Simulation summary

Task: estimate the PET-OMat-S (machine-learned potential) result for NbRhCoNi3 [R3m] (remark: not the ground state).
Answer: bulk modulus K 209 GPa

Task: estimate the rVV10 result for Sn2PtS2Se4 [P3m1].
Answer: bulk modulus K 42 GPa

Q: What does r²SCAN+rVV10 give for ordered MoS0.75Se0.25Te [P3m1]?
A: The bulk modulus K is 45 GPa.

Task: estimate the PET-OMat-S (machine-learned potential) result for Mg3Hf2Ru [P4/mmm].
Answer: bulk modulus K 63 GPa

Task: estimate the SevenNet-0 (machine-learned potential) result for LiIn3Sb2Te2 [P-4m2].
Answer: bulk modulus K 27 GPa

Q: What does PET-OMat-S (machine-learned potential) give for TaFeCoSi [F-43m]?
A: The bulk modulus K is 226 GPa.

Task: estimate the hybrid DFT (HSE06) result for Ir2ZnAl [P4/mmm].
Answer: bulk modulus K 240 GPa

Q: What does DFT-PBEsol give for Hf2ZrAl6 [P6/mmm]?
A: The bulk modulus K is 115 GPa.

Q: What does PET-OMat-S (machine-learned potential) give for Ca3YLu2Co6 [Cmmm]?
A: The bulk modulus K is 43 GPa.

Q: What does DFT-PBEsol give for NiAgIn4 [P4/mmm]?
A: The bulk modulus K is 75 GPa.

Task: estimate the DFT-PBEsol result for ordered Mg0.375Zn0.625S0.625Te0.375 [P3m1].
Answer: bulk modulus K 56 GPa

Task: estimate the MACE-MPA-0+D3(BJ) (machine-learned potential) result for ScTeBr [C2/m].
Answer: bulk modulus K 20 GPa

Q: What does DFT-PBEsol give for TaTi3Au2 [Amm2]?
A: The bulk modulus K is 161 GPa.

Task: estimate the SevenNet-l3i5 (machine-learned potential) result for Ti4MoCu3 [P4/mmm].
Answer: bulk modulus K 127 GPa

Task: estimate the hybrid DFT (HSE06) result for WNb6Pd [I4/mmm].
Answer: bulk modulus K 206 GPa

Q: What does MACE-MPA-0 (machine-learned potential) give for Pb4SnSe2Te3 [R3m]?
A: The bulk modulus K is 40 GPa.

Q: What does MACE-MPA-0 (machine-learned potential) give for MnPb4 [Im-3m]?
A: The bulk modulus K is 32 GPa.

Q: What does MACE-MPA-0 (machine-learned potential) give for MgNb2S6 [C2/m] (remark: doubtful: it relaxed to a cell whose proportions differ from the given one's by over 8%)?
A: The bulk modulus K is 21 GPa.

Q: What does hybrid DFT (HSE06) give for Al3PTe2 [I4/mmm] (remark: doubtful: it relaxed to a cell whose proportions differ from the given one's by over 8%)?
A: The bulk modulus K is 30 GPa.

Q: What does PET-OMat-S (machine-learned potential) give for ZrTa3Ga2 [Fmm2]?
A: The bulk modulus K is 156 GPa.

Task: estimate the DFT-PBEsol result for Ca4MgS5 [Immm].
Answer: bulk modulus K 64 GPa

Task: estimate the DFT-PBEsol result for Nb4VRu [P4/mmm].
Answer: bulk modulus K 209 GPa

Task: estimate the DFT-PBEsol result for SrCaMgAsP [Cmc21].
Answer: bulk modulus K 47 GPa

Q: What does PET-OMat-S (machine-learned potential) give for VPdGa2 [P4/mmm]?
A: The bulk modulus K is 137 GPa.

Task: estimate the MACE-MPA-0 (machine-learned potential) result for Ru2CuNi [Pmm2].
Answer: bulk modulus K 212 GPa

Q: What does PET-MAD-S 1.6 (machine-learned potential) give for Na2InGaS4 [I-42m]?
A: The bulk modulus K is 43 GPa.

Q: What does DFT-PBEsol give for MgV2S4 [C2/m]?
A: The bulk modulus K is 89 GPa.

Task: estimate the DFT-PBEsol result for LuGeS [P4/nmm].
Answer: bulk modulus K 92 GPa

Task: estimate the PET-OMAD-S (machine-learned potential) result for CaCu2Au3 [P6/mmm].
Answer: bulk modulus K 113 GPa

Task: estimate the DFT-PBEsol result for Cd2Sb2O7 [C2/m].
Answer: bulk modulus K 82 GPa

Task: estimate the MACE-MPA-0 (machine-learned potential) result for Pd2AuAgSn [P3m1].
Answer: bulk modulus K 89 GPa

Q: What does PET-OMat-S (machine-learned potential) give for LaAuZnGa2 [I-4m2]?
A: The bulk modulus K is 78 GPa.